Within HSE06, a complex of a carbon-for-oxygen substitution and a lanthanum-for-hafnium substitution (C(O)–La(Hf)) in HfZrO₄ (HZO) (space group Pc) (polar orthorhombic phase, Hf and Zr in alternate (001) planes, charge 0, spin 1/2, on the O site with 2 Hf and 2 Zr at a mean 2.19 Å, about C1 symmetry, nucleus: O with 2 Hf at 2.02 to 2.23 Å and 1 Zr at 2.14 Å, 2.83 Å from the atom with the most spin) (remark: this charge is never the stable one) is found to have a Np↑ − Np↓ in the atom's PAW sphere of 0.015 electrons.

Within HSE06, a complex of a zinc-for-aluminum substitution and a zinc-for-aluminum substitution (Zn(Al)–Zn(Al)) in α-aluminum oxide (charge +1, spin 3/2, about C1 symmetry, nucleus: O with 3 Al at 1.88 to 2.01 Å and 1 Zn at 2.08 Å, 2.78 Å from the atom with the most spin) (remark: the ground state is unsure) is found to have a Np↑ − Np↓ in the atom's PAW sphere of 0.284 electrons.

A complex of a nitrogen-for-oxygen substitution and interstitial lithium (N(O)–Liᵢ) in beta-gallium(III) oxide (space group C2/m) (charge +1, spin 1/2, on the O site with 3 Ga at a mean 1.87 Å, about C1 symmetry, nucleus: O with 3 Ga at 1.84 to 1.96 Å, 2.69 Å from the atom with the most spin) was studied in HSE06, where its Np↑ − Np↓ in the atom's PAW sphere equals 0.042 electrons.

Within HSE06, a vanadium-for-zirconium substitution in monoclinic zirconium dioxide (charge -2, spin 3/2, about C1 symmetry, nucleus: O with 2 Zr at 2.00 to 2.03 Å and 1 V at 2.09 Å, 2.09 Å from the atom with the most spin) is found to have a Np↑ − Np↓ in the atom's PAW sphere of -0.001 electrons.

In on Hf's site next to interstitial Cu in monoclinic HfO2 (space group P21/c) (charge -1, spin 1/2, about C1 symmetry, nucleus: O with 4 Hf at 2.12 to 2.30 Å, 2.89 Å from the atom with the most spin) was studied in HSE06 (remark: this charge is never the stable one), where its Np↑ − Np↓ in the atom's PAW sphere equals 0.031 electrons.

Within HSE06, an iridium-for-aluminum substitution (Ir(Al)) in wurtzite aluminum nitride (space group P6₃mc) (charge -1, spin 3/2, about C3v symmetry, nucleus: N with 3 Al at 1.84 to 1.85 Å and 1 Ir at 2.14 Å, 2.14 Å from the atom with the most spin, mean of 3 alike) is found to have a Np↑ − Np↓ in the atom's PAW sphere of 0.091 electrons.